DFT results

Within r2SCAN+rVV10, Pca2₁ ZrO2 with Y on 3.12% and Nb on 3.12% of the cation sites (zero stress, one Zr30YNbO64 special quasirandom structure (SQS)) is found to have a calculated density of 6.021 g/cm3 and an effective IR-active phonon frequency of 303 cm-1.
An O atom (bonded to 1 Al at 1.75 Å, 1 Ga at 1.85 Å and 1 Zn at 1.97 Å; 3.9 Å from the defect's centre; 0.2 Å into the amorphous InGa3Zn2O8 from the interface) at an O vacancy with added 2 H (charge +2; 0.9 Å into the amorphous InGa3Zn2O8 from the interface) in a stack of amorphous InGa3Zn2O8 capped with amorphous Al2O3 was studied in PBEsol ΔSCF on HSE06 geometries (remark: atoms' shifts narrowly missed their lab check; one small model of the interface; includes a wider rearrangement of the stack), where its ΔBE (O 1s, same atom, with defect minus without) equals 0.03 eV, its O 1s chemical shift due to initial-state effects, relative to the same atom in the defect-free system equals 0.04 eV and its final-state contribution to the O 1s core-level shift relative to the same atom without the defect equals -0.01 eV.
Within DFT-r2SCAN, SiGe (F-43m) at 6.25% Sb occupancy of the Ge site (1.5×10²¹ Sb atoms per cm³) (periodically doped ordered alloy, neutral impurities, r2SCAN cell parameters from before doping, excluding SOC) (remark: the same calculation in HSE06 missed its lab check) is found to have a calculated dopant-induced band-gap change ΔE_g between host-derived band edges of -0.021 eV.
Within a mean-field microkinetic model on optB88-vdW//rev-vdW-DF2 (worse than guessing on published processes), thermal ALD of WSi2 on Si-terminated tetragonal WSi2(112) from WOF4, then SiH4, then H2 (doses: 10 Pa for 2 s then 100 Pa for 10 s then 100 Pa for 10 s, with 5 s purges) (remark: this model missed its lab check; some by-products' volatility is assumed; saturation is unsure, as dense layers rebuild the surface; no growth of WSi2, with solid SiO2 favoured; that may be false, as this functional puts deposition too far uphill) is found to have a net number of Si atoms deposited per unit area per cycle at 100 °C of 0.00 atoms/nm² and a net number of W atoms deposited per unit area per cycle at 100 °C of 0.00 atoms/nm².
A Zn atom (bonded to 4 O; 3.62 Å from the defect) at an O vacancy holding one H (charge +1; as H on metal; the missing O was bonded to 1 In, 1 Ga and 2 Zn; nearest metals Ga at 1.8 Å, Zn at 1.9 Å, In at 2.4 Å, Zn at 2.6 Å and Ga at 3.6 Å) in amorphous In-Ga-Zn oxide (In:Ga:Zn = 1:3:2) was studied in LAK on r2SCAN geometries (remark: such values missed their lab check; a learned potential made the glass), where its ⁶⁷Zn NMR quadrupolar coupling parameter C_Q equals 18.0 MHz.
Within B2GP-PLYP-D3(BJ)//ωB97X-D3(BJ), the gas-phase dissociative ionization e⁻ + SiClI3 → SiClI2 + I⁺ + 2 e⁻ (remark: not checked against measurements) is found to have an E_th (thermochemical, 0 K) of 13.15 eV.
Within r2SCAN ΔSCF on r2SCAN+rVV10 geometries, an N atom (in C4H12N2Si; bonded to 2 C and Si; accepting an H bond from O) of the adsorbed product of the step O-SiH(NMe2)2* + H → O-Si(NMe2)2* + H2 (earlier: SiH(NMe2)3 binds at O-H and loses NMe2 as HNMe2) on α-cristobalite SiO2(101) with 4.9 Q³ silanols/nm² (areal coverage of 0.61 per square nanometer) (remark: not checked against measurements; the product may have lower forms) is found to have a N 1s core-level shift relative to N bonded to 2 C and Si in gas-phase SiH(NMe2)3 of 0.66 eV, an initial-state contribution to the N 1s core-level shift relative to N bonded to 2 C and Si in gas-phase SiH(NMe2)3 of 1.52 eV and a final-state (screening) part of the N 1s shift (relative to N bonded to 2 C and Si in gaseous SiH(NMe2)3) of -0.86 eV.
A Si atom (bonded to 3 O at 1.70 to 1.75 Å and 1 Hf at 2.90 Å; 1.4 Å from the defect's centre; 0.6 Å into the amorphous SiO2 from the interface) at an O vacancy (charge -1; spin moment 1 μB; 0.2 Å into the monoclinic HfO2 from the interface) in a stack of monoclinic HfO2(001) film on an amorphous SiO2 substrate was studied in HSE06 ΔSCF (remark: atoms' shifts narrowly missed their lab check; one small model of the interface; the mean of any spin-split line; the frozen core made Si's shifts 12% too large in test molecules), where its Si 2p XPS peak shift toward higher binding energy from the average position inside the amorphous SiO2 before the defect is introduced equals -2.52 eV.
Within DFT-PBEsol, wurtzite GaN with B on 16.7% of the cation sites ((0001) film at +1% biaxial strain, one quasi-random Ga40B8N48 cell, single domain) (remark: not checked against measurements; linear only in small strains) is found to have an elastic stiffness coefficient c11 (Voigt notation) of 363 GPa, an elastic stiffness coefficient c12 (Voigt notation) of 121 GPa, an elastic stiffness coefficient c13 (Voigt notation) of 104 GPa, an elastic stiffness coefficient c33 (Voigt notation) of 371 GPa and an elastic stiffness coefficient c44 (Voigt notation) of 106 GPa.
Within scalar-relativistic r2SCAN, the manganese–lutetium neutral-atom pair in isolation (lowest-lying electronic state obtained) is found to have an E_HOMO at R = 1.3 Å of -3.07 eV, an E_HOMO at R = 1.4 Å of -2.68 eV, an E_HOMO at R = 1.5 Å of -3.44 eV, an E_HOMO at R = 1.6 Å of -3.31 eV, an E_HOMO at R = 1.8 Å of -3.11 eV and an E_HOMO at R = 2 Å of -3.57 eV.
Within transition-state theory on rev-vdW-DF2//r2SCAN+rVV10, the reaction Si3H8(g) + H* → SiH3* + Si2H6(g) (exchange with a surface group; the two bonds swap partners) at a surface Ge atom on H-terminated Ge(111) (A = 1.25 nm² per surface cell) (remark: not checked against measurements) is found to have a log₁₀ of the rate of crossing the barrier from the gas, per free site, in s⁻¹, at p = 1 Torr and T = 300 °C of -13.2, a log₁₀ of the rate of crossing the barrier from the gas, per free site, in s⁻¹, at p = 1 Torr and T = 400 °C of -11.0, a log₁₀ of the rate of crossing the barrier from the gas, per free site, in s⁻¹, at p = 1 Torr and T = 500 °C of -9.3, a log k (base 10, s⁻¹) referenced to the adsorbed state, T = 300 °C of -4.1, a log k (base 10, s⁻¹) referenced to the adsorbed state, T = 400 °C of -1.6 and a log k (base 10, s⁻¹) referenced to the adsorbed state, T = 500 °C of 0.3.
the reaction Ni(CH2CHCH2)Cp(g) + 1.089 AlH(CH3)2(g) → NiAl(s) + 0.08929 AlCp(g) + 1.946 CpH(g) + 11/4 H2(g) was studied in r2SCAN+rVV10//rev-vdW-DF2 (remark: this method missed its lab check, putting depositions too far uphill), where its electronic contribution to the reaction energy equals -0.52 eV, its Gibbs free energy of reaction at 200 °C and 1 bar partial pressure of each gas equals -2.08 eV, its Gibbs free energy of reaction at 300 °C and 1 bar partial pressure of each gas equals -2.33 eV and its Gibbs free energy of reaction at 400 °C and 1 bar partial pressure of each gas equals -2.58 eV.